DFT results

Q: What does DFT-PBEsol give for Ru2Co11NiZn2 (space group I4/mmm)?
A: The density is 9.921 g/cm³, the mean distance to the nearest neighbour is 2.473 Å, the lattice constant a is 4.993 Å, the lattice constant c is 13.96 Å, the mean distance from Ni to its 12 nearest neighbours is 2.483 Å and the mean distance from Co to its 12 nearest neighbours is 2.488 Å.

Q: What does DFT-PBEsol give for Cu5AlZnGa (space group Fmm2)?
A: The density is 8.069 g/cm³, the mean distance to the nearest neighbour is 2.504 Å, the mean distance from Zn to its 12 nearest neighbours is 2.655 Å and the mean distance from Al to its 12 nearest neighbours is 2.654 Å.

Task: estimate the DFT-r2SCAN result for MgCd3Se2Te2 (space group Cm).
Answer: density 5.144 g/cm³, mean distance to the nearest neighbour 2.675 Å, lattice constant a 14.76 Å, lattice constant b 4.468 Å, lattice constant c 7.713 Å and β of the conventional cell 100.5 °

Task: estimate the DFT-HSE06 result for Tl4NiPtBr8 (space group I4/mmm).
Answer: density 5.653 g/cm³, mean distance to the nearest neighbour 2.701 Å, lattice constant a 10.62 Å, lattice constant c 8.919 Å, mean distance from Pt to its 4 nearest neighbours 2.440 Å and mean distance from Ni to its 4 nearest neighbours 2.345 Å

Task: estimate the DFT-r2SCAN result for Zn4Sn4AsP5Sb2 (space group P1).
Answer: density 5.037 g/cm³, mean distance to the nearest neighbour 2.453 Å, lattice constant a 7.147 Å, lattice constant b 7.151 Å, lattice constant c 8.270 Å and mean distance from As to its 4 nearest neighbours 2.558 Å

Q: What does DFT-r2SCAN give for BaCaRu3O10 (space group Cm) (remark: doubtful)?
A: The density is 5.278 g/cm³, the mean distance to the nearest neighbour is 1.977 Å, the lattice constant a is 11.26 Å, the lattice constant b is 5.561 Å, the lattice constant c is 6.580 Å and the β of the conventional cell is 102.0 °.

Q: What does DFT-r2SCAN give for In3As2P (space group Cmc2_1)?
A: The density is 5.281 g/cm³, the mean distance to the nearest neighbour is 2.586 Å, the lattice constant a is 12.79 Å, the lattice constant b is 7.382 Å, the lattice constant c is 7.000 Å and the mean distance from P to its 4 nearest neighbours is 2.562 Å.

Q: What does DFT-r2SCAN give for SrPb3Ti2O8 (space group Amm2)?
A: The density is 7.930 g/cm³, the mean distance to the nearest neighbour is 2.123 Å, the lattice constant a is 5.519 Å, the lattice constant b is 5.519 Å, the lattice constant c is 12.83 Å and the mean distance from Ti to its 6 nearest neighbours is 1.968 Å.